First-principles data

[HSE06 on r2SCAN geometries] amorphous-phase InGaZnO₄, Zn atom (bonded to 4 O; 2.90 Å from the defect) at interstitial H (charge +1; as a hydroxyl; nearest metals Zn at 2.4 Å, In at 2.7 Å, In at 2.9 Å, Zn at 2.9 Å and In at 2.9 Å) (remark: such values missed their lab check; a learned potential made the glass; includes a lasting rearrangement of the glass): ⁶⁷Zn C_Q = 13.0 MHz
[LAK on r2SCAN geometries] amorphous In-Zn-O with In:Zn = 1:3, Zn atom (bonded to 4 O; 2.92 Å from the defect) at an O vacancy (charge 0; the missing O was bonded to 2 In and 2 Zn; nearest metals Zn at 1.6 Å, Zn at 1.8 Å, In at 1.9 Å, In at 2.8 Å and Zn at 2.9 Å) (remark: such values missed their lab check; a learned potential made the glass): ⁶⁷Zn C_Q = 35.4 MHz
[HSE06 on r2SCAN geometries] amorphous In-Zn-O with In:Zn = 1:5, Zn atom (bonded to 4 O at 1.93 to 2.02 Å), sample 2, generated by quenching, no defect introduced (remark: such values missed their lab check; a learned potential made the glass): ⁶⁷Zn C_Q = -19.8 MHz